Simulation summary

Crystal	Space group	Method	Energy of mixing ΔE_mix (reference states: SiO2 and GeO2, both in space group P212121) [meV per atom]
ordered Si0.75Ge0.25O2	P21212, #18	PET-OMat-S (machine-learned potential)	9.947